## clean Ru(0001), reaction HfCl4 → HfCl3* + Cl* at a full inhibitor layer of ethanol (bound by EtOH → C2H5O* + ½ H2; 5.7 per nm²), surface cell area 1.57 nm², p = 10 Pa
transition-state theory on optB88-vdW//r²SCAN+rVV10 results
remark: not checked against measurements; a higher saddle may lie on the way; from a constrained structure, not a true saddle; the inhibitors move aside, over an unknown barrier; the top may be a constrained point on the way into the layer; with estimated vibrations
log10(k/s⁻¹) from the adsorbed state at 250 °C: 6.7

## non-crystalline HfO2 with 6.7 surface OH groups per square nanometer, reaction HfCl4 → HfCl3* + Cl* at a full inhibitor layer of HCOOH (bound by HCOOH + OH* → CHO2* + H2O; 6.7 per nm²), surface cell area 1.19 nm², p = 10 Pa
transition-state theory on optB88-vdW//r²SCAN+rVV10 results
remark: not checked against measurements; from a constrained structure, not a true saddle; one patch of a glass that a learned potential made; other bonds change too; with estimated vibrations
log10(k/s⁻¹) from the adsorbed state at 250 °C: -6.0

## clean W(110), reaction [C11H26NSi]* + HfCp(NMe2)3 → NMe2* + [C11H26NSi]Hf(C5H5)(NMe2)2* (HfCp(NMe2)3 = (cyclopentadienyl)tris(dimethylamido)hafnium) at a full inhibitor layer of (dimethylamino)dimethyl(octyl)silane (bound by SiMe2(nOct)(NMe2) → SiC11H26N* + CH3*; 1.3 per nm²), surface cell area 1.48 nm², p = 10 Pa
transition-state theory on rev-vdW-DF2//r²SCAN+rVV10 results
remark: not checked against measurements; from a constrained structure, not a true saddle; with estimated vibrations
log10(k/s⁻¹) from the adsorbed state at 250 °C: -34.2

## clean Cu(111), reaction TiBr4 → TiBr3* + Br* at a full inhibitor layer of aniline (bound by aniline → C6H6N* + ½ H2; 5.4 per nm²), less one molecule per cell,, surface cell area 1.48 nm², p = 10 Pa
transition-state theory on rev-vdW-DF2//r²SCAN+rVV10 results
remark: not checked against measurements; an inhibitor lifts off the surface, over an unknown barrier; from a constrained structure, not a true saddle; includes a rearrangement of the surface; the inhibitors move aside, over an unknown barrier; the top may be a constrained point on the way into the layer; with estimated vibrations
log10(k/s⁻¹) from the adsorbed state at 400 °C: 5.5

## non-crystalline SiO2 with 4.1 surface OH groups per square nanometer, reaction O-[C3H9Si]* + LaCp3 → O-La(C5H5)2* + [C3H9Si]C5H5 (LaCp3 = tris(cyclopentadienyl)lanthanum) at a full inhibitor layer of (dimethylamino)trimethylsilane (bound by SiMe3(NMe2) + H* → SiC3H9* + C2H7N; 2.8 per nm²), surface cell area 1.45 nm², p = 10 Pa
transition-state theory on HSE06-D3(BJ)//r²SCAN+rVV10 results
remark: not checked against measurements; a higher saddle may lie on the way; from a constrained structure, not a true saddle; one patch of a glass that a learned potential made; the slab has a lower form; the true top may be higher; with estimated vibrations
log10(k/s⁻¹) from the adsorbed state at 250 °C: -12.8
lg(k_rev/s⁻¹), T = 250 °C: 3.4
log10 of the reactive uptake coefficient at 250 °C: -22.4

## bare TiN(100), reaction HfCl4 → HfCl3* + Cl* at a full inhibitor layer of butanal (bound by butanal → C4H7O* + ½ H2; 5.6 per nm²), less one molecule per cell,, 1.78 nm² cell, gas at 10 Pa
transition-state theory on optB88-vdW//r²SCAN+rVV10 results
remark: not checked against measurements; from a constrained structure, not a true saddle; other bonds change too; the top may be a constrained point on the way into the layer; with estimated vibrations
log10(k/s⁻¹) from the adsorbed state at 250 °C: 6.6